DFT results

a-SiO2 (4.1 OH/nm²), band of the torsion of OH bonded to Si (mixed with the motion of the slab's own bonds; skeletal bend at Si bonded to four O; one mode per cell) at the reacting site before the step O-H* + (O)2Hf(NEtMe)2* → (O)3Hf(NEtMe)* + HNEtMe (earlier: Hf(NEtMe)4 binds at O-H and loses NEtMe as HNEtMe, then the grafted group loses NEtMe as HNEtMe to another O-H), 1.5 nm² cell by rev-vdW-DF2 (remark: such values missed their lab check in r2SCAN+rVV10; one small patch, and a learned potential made the glass; less sure, as it couples to atoms that were held) -> harmonic wavenumber 760 1/cm
H–Si(100)(2×1) with one Si–H bond per dimer atom, gain peak (mostly the antisymmetric C-H stretch of CH3 bonded to N) in the infrared difference spectrum (after less before, reacting groups only, field normal to the surface, 20 cm-1 line width) of the step Si-H* + Hf(NEtMe)4 → Si-Hf(NEtMe)3* + HNEtMe, 1.2 nm² cell by r2SCAN+rVV10 (remark: the product may have lower forms) -> harmonic wavenumber 3003 1/cm
amorphous InGaZnO4 with no adsorbates, band of the rock of CH3 bonded to Ga (2 modes per cell) at the reacting site after the step AlMe2* → AlMe* + Me* (earlier: AlMe3 monomer dissociates at its bond to Me), 1.2 nm² cell by r2SCAN+rVV10 (remark: such values missed their lab check in r2SCAN+rVV10; one small patch, and a learned potential made the glass; the product may have lower forms) -> intensity-weighted band centre (harmonic) 769 1/cm, harmonic frequency of the deuterated isotopologue (D replacing H) 587 1/cm